Calculated properties

| Crystal | Case | Functional | Remark | E_B(In 3d) − ⟨E_B(In 3d, defect-free film)⟩ [eV] |
|---|---|---|---|---|
| non-crystalline In-Ga oxide of metal composition In:Ga = 3:1 | In atom (with a share of the trapped electrons; neighbours O at 2.13, 2.20, 2.21, 2.25 and 2.33 Å; nearest metal In at 3.02 Å; 2.36 Å from the defect) at an O vacancy holding one H (charge -1; as H on metal; the missing O was bonded to 4 In; nearest metals In at 1.7 Å, In at 2.3 Å, In at 2.4 Å, In at 2.7 Å and In at 3.2 Å) | HSE06 ΔSCF on r²SCAN geometries | not checked against measurements; a learned potential made the glass; it may ionize in a larger cell; metals trap two of the electrons, and in HSE06 such forms are almost never as stable as charge +1; without the cell's charged background, about 0.2 eV higher per unit of positive charge | -0.64 |
| non-crystalline In-Zn oxide of metal composition In:Zn = 2:1 | In atom (with a share of the trapped electrons; neighbours O at 2.11, 2.17, 2.20, 2.27 and 2.34 Å; nearest metal In at 2.87 Å; 2.09 Å from the defect) at an O vacancy (charge 0; the missing O was bonded to 3 In; nearest metals In at 1.7 Å, In at 2.1 Å, In at 3.4 Å, In at 3.6 Å and In at 3.8 Å) | LAK ΔSCF on r²SCAN geometries | not checked against measurements; a learned potential made the glass; it may ionize in a larger cell | -0.68 |